* Hg₂Cd₂SeSTe₂ in Pm, no. 6: HSE06 calculated band gap 0.55 eV